First-principles data

When a substitutional S impurity adjacent to a substitutional Si impurity in cubic diamond (carbon) (charge -1, spin 1/2, about Cs symmetry, nucleus: C with 4 C at 1.53 to 1.55 Å, 2.36 Å from the atom with the most spin, mean of 2 alike) is calculated with r2SCAN on HSE06 geometries, the site spin magnetisation (Voronoi-cell integration) is 0.018 electrons.
When the band of the symmetric Si-Cl stretch of Cl bonded to Si (one mode per cell) at the reacting site after the step SiHCl3(g) → SiHCl2* + Cl* (at two bonded surface atoms (bare Ge and bare Ge)) on Si(110) with adsorbed H covering the rest of the surface (simulation cell of 1.3 nm²) is calculated with PBEsol (remark: the product may have lower forms), the harmonic frequency ω is 509 1/cm.
When the second transition state in the aqueous oxidation of the Si-C bond of Si(OH)F2-CH3 (a cluster model of a low-k organosilicate) by H2O2 (3 further explicit waters, etchant at 1 mol/L, multistep oxidation; at this point: C-O forms, Si-C breaks, O-O breaks and H transfer) is calculated with ωB97M-V/SMD//B3LYP-D4 (remark: probably too high, as this functional overestimates saddles with a long O-O bond), the Si-C WBO (bond to leaving group) is 0.52, the IAO partial charge of the central Si is 1.92 e and the leaving C atom charge (IAO) is -0.81 e.
When an O atom (bonded to 4 In; 2.92 Å from the defect) at an O vacancy holding two H (charge +2; as one H on metal and a hydroxyl; the missing O was bonded to 2 In and 2 Ga; nearest metals Ga at 1.8 Å, Ga at 1.9 Å, In at 2.7 Å, In at 3.2 Å and Ga at 3.5 Å) in In-Ga-O in the amorphous phase (In:Ga at. ratio 2:1) is calculated with HSE06 on r2SCAN geometries (remark: such values missed their lab check; a learned potential made the glass; includes a lasting rearrangement of the glass), the electric quadrupole coupling constant C_Q of the O-17 nucleus is 4.62 MHz.
We ran r2SCAN+rVV10 on an isolated Mg adatom at the A step of stepped Re(0001) (square microfacet) and found that its distance to the nearest Re atom at the step's foot is 2.85 Å, its Bader atomic charge at the step foot is 1.38 e and its absolute value of the Hirshfeld magnetic moment at the step's foot is 0.00 Bohr magnetons.
When an O atom (bonded to 3 Ga; 2.21 Å from the defect) at an O vacancy (charge +2; the missing O was bonded to 4 Ga; nearest metals Ga at 2.0 Å, Ga at 2.1 Å, Ga at 2.3 Å, Ga at 2.4 Å and Ga at 3.6 Å) in Ga-Zn-O in the amorphous phase (Ga:Zn at. ratio 5:1) is calculated with r2SCAN (remark: such values missed their lab check; a learned potential made the glass), the electric quadrupole coupling constant C_Q of the O-17 nucleus is 6.52 MHz and the EFG asymmetry parameter η is 0.62.
When the band of the O-H stretch of hydrogen-bonded OH bonded to Si (2 modes per cell) at the reacting site before the step Hf-O-H* + TiCl4 → Hf-O-TiCl3* + HCl (earlier: HfCl4 binds at O-H and loses Cl as HCl, then H2O replaces the grafted group's Cl with OH, releasing HCl (three times)) on (101)-oriented alpha-cristobalite SiO2 with 4.9 Q3 Si-OH surface sites per nm² (simulation cell of 1.6 nm²) is calculated with r2SCAN+rVV10 (remark: such values missed their lab check in r2SCAN+rVV10; rough for a hydrogen-bonded group), the anharmonic wavenumber ν̃_anh (Morse approximation) is 3072 1/cm.
We ran RPBE on interface diffusion of F along the Cu(111)‖3C-SiC(111) coincidence interface (Si-terminated 3C-SiC) (commensurate 13:9 interface supercell, rotated 13.9°, SiC strained -1.4%/-1.4%) (remark: the same calculation in r2SCAN missed its lab check; an idealized interface) and found that its migration energy of the substitutional fluorine–copper vacancy complex along [-101] is 2.71 eV, its migration energy of the substitutional fluorine–copper vacancy complex along [1-21] is 2.71 eV, its interstitial F migration energy along [-101] is 1.43 eV and its interstitial F migration energy along [1-21] is 1.43 eV.
We ran PBEsol on rescaled r2SCAN geometries on O interstitial migration in TaSi2 (tantalum disilicide) in P6_222, hexagonal (remark: not checked against measurements; reaching this path from the most stable site may cost more; by separate channels that join only at a higher energy) and found that its E_m in the (001) plane (w/o ZPE) is 0.49 eV and its diffusion barrier in the (001) plane with r2SCAN zero-point correction is 0.48 eV.
We ran CCSD(T) with measured sublimation enthalpies and rev-vdW-DF2's formation energy of the solid on the net deposition reaction MoF6 (g) + 4 SiH3N(CH3)2 (g) -> MoSi2 (s) + 2 SiHF3 (g) + 4 HN(CH3)2 (g) + 3 H2 (g) and found that its ΔH_rxn(298 K) is -9.87 eV.
We ran r2SCAN with semicore states on a Ga atom (bonded to 6 O at 1.95 to 2.15 Å) in In-Ga-O in the amorphous phase (In:Ga at. ratio 1:5) (undefected host, quenched structure no. 8) (remark: such values missed their lab check; a learned potential made the glass) and found that its C_Q(⁷¹Ga) is -8.4 MHz.
When Pd in place of one Ru atom 2.3 Å below the Ru(10-11) surface is calculated with RPBE on rescaled rev-vdW-DF2 geometries (remark: the same calculation in rev-vdW-DF2 missed its lab check on pure metals), the formation energy of substitutional Pd on the Ru site (referenced to the elemental solids) is 0.86 eV and the impurity segregation energy, E(this site) − E(same site type 4.4 Å deep) is 0.32 eV.
We ran CCSD(T)//ωB97X-D3(BJ) on gaseous ReI5 (name: rhenium pentaiodide) (remark: not checked against measurements; includes a large, rough spin-orbit shift; probably a little low, as the bonds to iodine come out too short) and found that its VDE (anion) is 3.93 eV.
We ran harmonic transition-state theory on optB88-vdW//rev-vdW-DF2 on *SiFI3 → *SiFI2 + *I on Mo5Si3(110) (Si-terminated) (remark: the same calculation in rev-vdW-DF2 missed its lab check on barriers) and found that its log10 of the forward rate constant in s⁻¹ at 200 °C is 10.9, its log10 of the forward rate constant in s⁻¹ at 300 °C is 11.2, its log10 of the forward rate constant in s⁻¹ at 400 °C is 11.4, its base-10 logarithm of the per-site reverse rate constant in s⁻¹ at 300 °C and unit coverages is -6.1 and its log10 of the reaction probability per incident gas molecule at 300 °C is 0.0.
When the elementary step HCOOH* → HCOO* + H* on Ir(211) precovered with 1.6 cyclopentadienyl groups per nm² (A = 1.82 nm²) is calculated with harmonic transition-state theory on r2SCAN+rVV10//rev-vdW-DF2 (remark: the same calculation in rev-vdW-DF2 missed its lab check on clean surfaces' barriers; any barrier to entering the layer is left out), the log10 of the reactive sticking coefficient at 300 °C, neglecting site blocking by the layer is 0.0.
When hydrogen atom adsorbed on Al/Co-terminated CoAl (110) at a CH3 precoverage of 7.7 per nm² (A = 0.91 nm²) is calculated with rev-vdW-DF2, the net charge of the adsorbed species by Bader analysis is -0.47 e, the ΔWF on adsorption is -0.06 eV and the highest harmonic vibrational frequency of the adsorbate is 1236 1/cm.